Simulation summary

compound  symmetry  functional  magnetic moment [μB/atom]
AuGd2Ge  Amm2  r²SCAN  3.7
Ni2O(SO4)  C2/m  r2SCAN+U  0.0
InAl2Br8  C2/m  r2SCAN+rVV10  0.0
SrCr3B4O12  R32  r2SCAN+U  0.4
Ba8Fe8O21  P1  r2SCAN+U  0.0
TiVAl  C2/m  r²SCAN  0.0
AgSb2O6  C2/m  r²SCAN  0.0
NiTcO5  C2/c  r2SCAN+U  0.0
SrMoF7  P21  r2SCAN+U  0.1
ReNa2F6  P4_2/mnm  r²SCAN  0.3
Cu4O(PO4)2  Pnma  r2SCAN+U  0.1
CrFeO4F  C2/c  r2SCAN+U  0.0
RhPd3Na4O8  C2/m  r²SCAN  0.1
PuTlS2  P6_3/mmc  r2SCAN+rVV10  0.0
Fe4MoSc  F-43m  r²SCAN  1.4
SnCe3K3Se8  R-3m  r2SCAN+rVV10  0.2